Calculated properties

crystal; symmetry; method; rigidity modulus [GPa]; modulus of elasticity [GPa]; measured
In2BP3O12; P6_3/m, #176; r2SCAN meta-GGA; 38; 96; -
Ca23CeW7PoO48; P-1, #2; r2SCAN meta-GGA; 66; 168; -
Ti2Ga5Ge; Cmmm, #65; r2SCAN meta-GGA; 83; 200; -
ScGeSe; P4/nmm; r2SCAN+rVV10; 52; 130; -
LiTb2Ni2; P4/mbm, #127; r2SCAN meta-GGA; 25; 66; -
SrYSc4Ga2Si2S2; Pmmn; r2SCAN meta-GGA; 57; 139; -
La2BN3; Cmcm, #63; r2SCAN meta-GGA; 53; 141; -
Mg16Ge16AsN31; P1; r2SCAN meta-GGA; 87; 221; -
plumbic oxide; P2/m, #10; r2SCAN meta-GGA; 29; 74; -
Te3SO12; P-1, #2; r2SCAN+D4; 52; 119; -
CsBI4; F-43m, #216; r2SCAN+rVV10; 4; 11; -
Ni7Pt2; C2/m, #12; r2SCAN meta-GGA; 95; 249; -
AgBi11Ta4O28; P1, #1; r2SCAN meta-GGA; 52; 132; -
LiCuTe; F-43m, #216; r2SCAN+rVV10; 25; 65; -
Ir5Al8; Pm-3m, #221; r2SCAN meta-GGA; 76; 200; -
CaAcSi2; Amm2, #38; r2SCAN meta-GGA; 38; 94; -
MnCr2O5; Cmcm, #63; r2SCAN+rVV10; 100; 257; -
TmHfN2; I4_1/amd, #141; r2SCAN meta-GGA; 176; 422; -
Cu3Mn2Ta2O12; Pn-3; r2SCAN+U; 124; 316; -
half-Heusler ZrCoSb; F-43m, #216; r2SCAN+rVV10; 88; 221; Young's modulus = 207 GPa (half-Heusler, polycrystal, spark plasma sintered, PEM)
W2NiPt3; Pm, #6; r2SCAN meta-GGA; 108; 289; -
CuVMo3S8; P2_1/c, #14; r2SCAN meta-GGA; 42; 104; -
Ba2NdCu3O6; P4/mmm, #123; r2SCAN meta-GGA; 46; 121; -
In2(CN2)3; P321, #150; r2SCAN meta-GGA; 26; 70; -
Be3Ga2Si6O18; C2; r2SCAN meta-GGA; 49; 117; -
Rh2Si3Te3; R-3; r2SCAN+rVV10; 69; 171; -
gallium antimonate; P-42_1m, #113; r2SCAN+rVV10; 111; 286; -
LiCo2O4; Fd-3m; r2SCAN meta-GGA; 55; 148; -
CsGe2SiP3; C2/m; r2SCAN+rVV10; 18; 44; -
Ba4HgFe3(SO4)8; P-3, #147; r2SCAN+U; 25; 62; -
MoFe3Pt4; P4/mmm, #123; r2SCAN meta-GGA; 109; 281; -
Ac4Be3O9; R32; r2SCAN meta-GGA; 56; 148; -